We ran PBEsol on GaN$_3$ScY in P3m1 and found that its E$_{form}$ is -1.3 eV atom⁻¹.
We ran PET-OMAD-S (machine-learned potential) on N$_2$NbZr in P$\bar{6}$m2 and found that its E$_{form}$ is -1.6 eV atom⁻¹.
We ran PBE on Hg4TeS3 in P-43m and found that its E$_{form}$ is -0.2 eV atom⁻¹.
We ran PET-OMAD-S (machine-learned potential) on defect chalcopyrite CdGa2S4 in I-4 and found that its E$_{form}$ is -0.7 eV atom⁻¹.
We ran rev-vdW-DF2 on C$_2$SiTa in P3m1 and found that its E$_{form}$ is 0.0 eV atom⁻¹.
When MoSiTi in P3m1 is calculated with PET-OMat-S (machine-learned potential), the E$_{form}$ is 0.0 eV atom⁻¹.
When N$_2$ScY in P$\bar{4}$m2 is calculated with LDA, the E$_{form}$ is -1.9 eV atom⁻¹.
When Ti2VC2N in I4mm is calculated with PET-OMat-S (machine-learned potential), the E$_{form}$ is -1.0 eV atom⁻¹.